DFT results

With r2SCAN on r2SCAN+rVV10 geometries, we obtain for a Cl atom (in ClHOSb; bonded to Sb) of the adsorbed product of the step O-SbCl2* + H2O → O-SbCl(OH)* + HCl (earlier: SbCl3 binds at O-H and loses Cl as HCl) on (101) face of alpha-cristobalite SiO2 carrying 4.9 hydroxyls per square nanometre as single silanols (coverage 0.61 per nm²) (remark: the product may have lower forms) a ground-state QTAIM charge of Cl of -0.57 e.

With DD-r2SCAN, we obtain for V_N in h-boron nitride [P63/mmc, no. 194] (net spin 0 μB at charge +1 and 1 μB at charge 0) (remark: such values missed their lab check) a Franck–Condon relaxation energy in charge state +1 after a vertical transition from charge state 0 of 1.08 eV, a Huang–Rhys factor S for relaxation in charge state +1 from the geometry of charge state 0 of 21, an effective phonon energy at charge +1, +1/0 configuration coordinate of 47 meV, a Franck–Condon relaxation energy in charge state 0 after a vertical transition from charge state +1 of 0.69 eV, a Huang–Rhys factor S for relaxation in charge state 0 from the geometry of charge state +1 of 13 and an effective phonon energy at charge 0, +1/0 configuration coordinate of 44 meV.

Calculations on the reaction O-H* + ZrCp(NMe2)3 → O-Zr(C5H5)(NMe2)2* + HNMe2 (first ligand exchange) on hydroxylated m-ZrO2 ((-111)) with surface densities of 2.3 terminal OH, 2.3 bridging OH and 2.3 H2O per nm² (1.33 nm² cell) with ωB97M-V//r2SCAN+rVV10 (remark: r2SCAN+rVV10 missed its lab check on barriers; a lower path may exist) yield an E_a (relative to the adsorbed state) of 0.16 eV, a transition-state energy relative to the separated reactants of -0.99 eV and a reverse barrier from the adsorbed products of 0.50 eV.

Calculations on V_O–V_O in beta-gallium oxide [C2/m, no. 12] (charge +1, spin 1/2, on the O site with 3 Ga at a mean 1.91 Å and the O site with 3 Ga at a mean 1.87 Å, about C1 symmetry, nucleus: Ga with 3 O at 1.87 to 1.91 Å and 1 Ga at 2.56 Å, 2.56 Å from the atom with the most spin) with HSE (remark: this charge is never the stable one; the isotropic part lacks core polarization) yield a gallium-69 contact hyperfine constant of 883 MHz and a ⁶⁹Ga anisotropic hyperfine parameter b (A∥ = a + 2b) of 27.3 MHz.